indium gallium zinc oxide (R3m, no. 160), Ce incorporated on the Zn sublattice (Ce<sub>Zn</sub>), ordered cell, q = +2, no phonon-electron scattering, n<sub>def</sub> = 1e20 cm⁻³, isotropic average by PBEsol (partly with r2SCAN force constants) + T-matrix and Boltzmann transport (remark: the same calculation in r2SCAN missed its lab check on dopants that give free carriers; the defect's scattering is probably a little low; the real, disordered material conducts heat much less well) -> phonon thermal conductivity at 200 K 19.9 W/mK, phonon thermal conductivity at 400 K 10.4 W/mK, phonon thermal conductivity at 600 K 7.31 W/mK